{"compound": "clean (110) surface of molybdenum", "system": "band of the Ti-Cl stretch of Cl bonded to Mo and Ti (one mode per cell) at the reacting site after the step TiCl2* → TiCl* + Cl* (earlier: TiCl4 dissociates at its bond to Cl, then the fragment gives Cl to the face), 1.1 nm² cell", "method": "rev-vdW-DF2", "remark": "not checked against measurements; the product may have lower forms", "I_IR per cell (E ⊥ surface) [km/mol]": 4.1}